Computed values

formula; symmetry; functional; result
RhPd3PtZn5 intermetallic; R3m; r2SCAN meta-GGA; "shear elastic modulus 33 GPa; E 92 GPa"
TlZnCl4; P1; rev-vdW-DF2; enthalpy of formation -1.1 eV per atom
PbSnS3; Pnma; r2SCAN+rVV10; volume 24 Å3/atom
lutetium copper selenide LuCuSe2; P-4n2; r2SCAN+D4; theoretical Eg 0.7 eV
dysprosium rhenium boride DyReB3; P2_1/m; GGA-PBE; "mass per unit volume 11.32 g/cm3; energy relative to competing phases 40 meV/atom; density of states at the Fermi energy 0.32 per eV per atom"
manganese iron phosphide MnFe2P; Fm-3m; r2SCAN meta-GGA; net magnetization 0.0 μB per atom
barium strontium oxide BaSr5O6; P4/mmm; HSE06 hybrid DFT; theoretical Eg 3.6 eV
CeNiSi; I41md; r2SCAN meta-GGA; net magnetization 0.2 μB per atom